First-principles data

Sn2TiS4Se2 [C2/m] by PET-OMAD-S (machine-learned potential) (remark: doubtful: it includes the strain energy of another functional's geometry) -> formation energy -0.6 eV/atom
MgCd2Hg2S5 [R3m] by PET-OMat-S+D3(BJ) (machine-learned potential) -> formation energy -0.6 eV/atom
MgBePb2P4 [I-4, No. 82] by LDA (remark: doubtful: it includes the strain energy of another functional's geometry) -> formation energy 0.0 eV/atom
Sn2Pb2HgTe5 [Cm, No. 8] by PET-OMat-S (machine-learned potential) -> formation energy -0.3 eV/atom
Li2PtH6 [Fm-3m, No. 225] by RPA@r2SCAN -> formation energy -0.3 eV/atom
Tl2GeTe [I-42d, No. 122] by r2SCAN+D3(BJ) -> formation energy 0.1 eV/atom
ZnNi5 [R32] by PBEsol -> formation energy -0.1 eV/atom
Hf2Rh3 [I4/mmm, No. 139] by PET-MAD-S 1.6 (machine-learned potential) -> formation energy -0.9 eV/atom
CoNiZrSi2 [F222, No. 22] by HSE06 -> formation energy -0.7 eV/atom
RhCo2Ni2Al5 [P4/mmm, No. 123] by optB88-vdW -> formation energy -0.7 eV/atom
Fe3CoPt4 [C2/m, No. 12] by PET-OMat-S (machine-learned potential) -> formation energy -0.2 eV/atom
Ca2Ge4Se3S3 [P2/m] by r2SCAN -> formation energy -0.8 eV/atom
Ti4RuRh [P4/mmm, No. 123] by LDA (remark: doubtful: it includes the strain energy of another functional's geometry) -> formation energy -0.6 eV/atom
TaSi2C3 [P3m1] by LDA (remark: doubtful: it includes the strain energy of another functional's geometry) -> formation energy 0.5 eV/atom
Rb3KCu2As2 [Pm] by r2SCAN -> formation energy -0.4 eV/atom
Ba2SrIrS6 [Fm-3m, No. 225] by SevenNet-l3i5 (machine-learned potential) -> formation energy -1.1 eV/atom
ScHf2NbO8 [I-4m2] by MACE-MPA-0+D3(BJ) (machine-learned potential) -> formation energy -3.2 eV/atom
BaLa2SnO6 [R-3, No. 148] by SCAN -> formation energy -3.0 eV/atom
AsSb2Te4 [R-3m, No. 166] by LDA (remark: doubtful: it includes the strain energy of another functional's geometry) -> formation energy 0.0 eV/atom
Hf3NbCN3 [Amm2] by TM -> formation energy -1.6 eV/atom
In6GaP7 [R3, No. 146] by PBEsol -> formation energy -0.2 eV/atom
In6AlAs2Bi5 [Cm, No. 8] by SevenNet-0 (machine-learned potential) -> formation energy 0.0 eV/atom
PbIn2SnO6 [R-3, No. 148] by r2SCAN+rVV10 (remark: doubtful: it includes the strain energy of another functional's geometry) -> formation energy -1.7 eV/atom
BiFeO3 [R-3c] by PBEsol (remark: doubtful) -> formation energy -1.2 eV/atom